DFT results

DFT-HSE06 gives Ag1 In1 Te2 (P4̄m2, no. 115) (remark: doubtful: it includes the strain energy of another functional's geometry) a ΔE_f of -0.41 eV/atom. As measured, Ag1 In1 Te2 (I-42d) has a formation enthalpy of -123 kJ/mol.

DFT-r2SCAN predicts that Ag1 Cu4 Hf1 (F4̄3m, no. 216) has a ΔE_f of -0.15 eV/atom.

DFT-r2SCAN predicts that Br1 Cl3 Hg1 K2 (Cm, no. 8) has a ΔE_f of -1.58 eV/atom.

DFT-r2SCAN gives Hf2Zr2C (P4/mmm) a ΔE_f of -0.32 eV/atom.

DFT-PBEsol gives InAlBP3 (Cm) a ΔE_f of -0.22 eV/atom.

DFT-r2SCAN predicts that Al5 Cu4 Pt1 (P4/mmm, no. 123) has a ΔE_f of -0.36 eV/atom.

DFT-r2SCAN gives ordered AlGaS₂.₅Se₀.₅ (C2, no. 5) a ΔE_f of -0.89 eV/atom.

DFT-r2SCAN predicts that Pb1 S4 Sn2 Zn1 (Cm, no. 8) has a ΔE_f of -0.61 eV/atom.

optPBE-vdW predicts that CmNi₂ (Fd3̄m, no. 227) (remark: not the ground state) has a ΔE_f of -0.45 eV/atom.

SevenNet-l3i5 (machine-learned potential) gives ordered Hf₀.₅Ti₀.₅Se₂ (C2/c, no. 15) (remark: doubtful: it includes the strain energy of another functional's geometry) a ΔE_f of -1.22 eV/atom.

DFT (LDA) gives ordered Ge₀.₁₂₅Si₀.₈₇₅C (R3m, no. 160) a ΔE_f of -0.19 eV/atom.

DFT-r2SCAN gives Ag3 Mg2 Nb1 (P4/mmm, no. 123) a ΔE_f of 0.01 eV/atom.